DFT results

| Compound | Space group | System | Functional | Remark | Result |
|---|---|---|---|---|---|
| ordered Ta0.5Nb0.5P | Pmm2, orthorhombic | - | PBEsol | - | D(E) averaged from about 0.2 eV below to about 0.2 eV above E_F 0.190 states/eV per atom |
| Sr6SnPbO2 | P4/mmm, tetragonal | P4/mmm ordering, 33% unlike pairs | PBE | - | volumetric mass density 5.266 g cm⁻³; ⟨d_NN⟩ 2.805 Å |
| RuOCl2 | - | atomically thin sheet, +2% in-plane biaxial strain | PET-MAD-S 1.6 (machine-learned potential) | - | E_strained − E_unstrained 12.35 meV per atom; average in-plane stress (tensile positive) 2.946 N/m |
| ZrO2 | P4_2/nmc, tetragonal | - | PBE | doubtful | hole effective mass m_h* harmonically averaged over directions 1.595 m_e |
| TiSiC2 | P3m1, trigonal | - | optB88-vdW | doubtful: it includes the strain energy of another functional's geometry | enthalpy of formation -0.26 eV/atom |
| GaVGe2 | R3m, rhombohedral | - | PBEsol | - | D(E) averaged from about 0.2 eV below to about 0.2 eV above E_F 0.716 states/eV per atom; average Fermi velocity 4.209 10⁵ m/s |
| ordered Sn0.125Ge0.875Se | Cm, monoclinic | under uniaxial strain of +2% in the [100] direction | HSE06@PBE | - | calculated E_g (direct) 1.368 eV |
| BiRuFe2O6 | R3 | - | PBEsol | doubtful | a-axis lattice constant 5.285 Å; cell parameter along the c axis 14.01 Å; volumetric mass density 7.613 g cm⁻³; ⟨d_NN⟩ 1.978 Å; min. Fe–1NN distance 1.921 Å; maximum first-shell bond length around iron 2.137 Å |